DFT results

Q: What does evGW0@PBEsol give for C<sub>2</sub>H<sub>8</sub>ClNOSi [P-1]?
A: The calculated band-gap energy is 8.4 eV.

Q: What does r2SCAN meta-GGA give for Ga<sub>2</sub>AlAs<sub>2</sub>P [Imm2]?
A: The density is 4.378 g/cc, the nearest-neighbor distance averaged over all atoms is 2.398 Å, the a-axis length is 3.963 Å, the cell length b is 11.88 Å, the c-axis length is 5.594 Å and the ⟨d<sub>NN</sub>⟩ (As site, 4-fold coordination) is 2.449 Å.

Q: What does r2SCAN meta-GGA give for IrPtAg<sub>2</sub>Al<sub>4</sub> intermetallic [P4mm] (+3% uniaxial strain parallel to [100])?
A: The calculated band-gap energy is 0.0 eV.

Q: What does PET-OMAD-S (machine-learned potential) give for Ti<sub>2</sub>RuRh<sub>5</sub> intermetallic [I4/mmm]?
A: The softest optical mode frequency at q = 0 (negative if unstable) is 109.5 1/cm.

Task: estimate the r2SCAN meta-GGA result for lanthanum sodium bismuth sulfide (LaNa<sub>2</sub>BiS<sub>4</sub>) [P-1] (-3% uniaxial strain parallel to [001]).
Answer: maximum first-shell Na–neighbour separation r<sub>max</sub> 3.065 Å and mean strain normal to the load axis 0.680 %

Q: What does r2SCAN meta-GGA give for Co2CuIn2 [I4/mmm] (+2.4% uniaxial strain along [100], other dimensions held)?
A: The electronic density of states near the Fermi level (within about 0.2 eV) is 0.633 states/eV per atom, the electron spin polarization in an energy window around E<sub>F</sub> is -66.59 % and the maximum local spin moment is 1.793 Bohr magnetons.

Task: estimate the PBEsol+D3 result for CSe<sub>2</sub> [P4<sub>2</sub>/mnm] (strained +1.5% in shear between [110] and [001]) (remark: doubtful).
Answer: hole effective mass m<sub>h</sub>* harmonically averaged over directions 0.951 mₑ

Q: What does HSE06 hybrid DFT give for strontium platinum tin germanide (SrPtSn<sub>2</sub>Ge) [I4mm]?
A: The softest optical mode frequency at q = 0 (negative if unstable) is 74.21 1/cm.